Calculated properties

Formula  Space group  System  Method  Remark  Result  measured
rhombohedral Ca2Rh3P  #166  -  PET-OMat-S (machine-learned potential)  without LO-TO splitting  highest-frequency Γ mode without LO–TO splitting 273 cm-1  -
monoclinic ZnSi2O5  #15  -  DFT (PBEsol)  -  direction-averaged hole mass m_h (harmonic mean) 2.049 m_0  -
orthorhombic RbVSiO4  #33  -  PBE+U  -  lattice constant a 9.060 Å; b-axis length 9.667 Å; unit-cell edge length c 5.555 Å  -
NiSeO3  Pnma  -3% biaxial strain in the (001) plane  hybrid DFT (HSE06)  not the ground state  total magnetic moment per atom 0.40 μB/atom  -
monoclinic Hg2TlAlCl4  #8  -  B1WC  -  calculated direct gap E_g,dir 2.443 eV  -
rhombohedral In2Al5Sb6As  #160  -  PET-MAD-S 1.6+D3(BJ) (machine-learned potential)  -  bulk modulus 52 GPa  -
trigonal Sn3Cd3Se5Te  #156  -  DFT (PBEsol)  -  volume per atom 24.9 Å3/atom  -
tetragonal Nb5W4Ta  #123  -  DFT (r2SCAN)  doubtful  θ_D^el 276.9 K  -
tetragonal Y2CuZn4Ga3  #115  -1% biaxial strain in the (100) plane  hybrid DFT (HSE06)  -  E_strain 2.093 meV per atom; average of the two in-plane principal stresses (tension taken as positive) -1.827 GPa  -
hexagonal ZrS2  #186  +0.5% biaxial strain in the (0001) plane  HSE06+D3  -  lattice constant a 3.681 Å; unit-cell edge length c 12.10 Å; density 3.633 g cm⁻³; average distance from each atom to its closest neighbor 2.560 Å; shortest Zr nearest-neighbour distance 2.560 Å; maximum first-shell bond length around zirconium 2.560 Å  unstrained ZrS2 (phase not stated): density = 3.87 g/cm³ (hexagonal)
cubic Ru3Ge  #225  -  MACE-MPA-0 (machine-learned potential)  -  softest optical mode frequency at q = 0 (negative if unstable) 109.2 cm-1  -
hexagonal HfPo  #194  -  DFT (PBEsol)  -  softest optical mode frequency at q = 0 (negative if unstable) 75.67 cm-1  -